DFT results

formula & symmetry & functional & ⟨d⟩ from the Zr site to its 11 NNs [angstrom] \\
\hline
Nb$_{2}$ZrPdSi$_{4}$ & Pm & PBEsol & 2.931 \\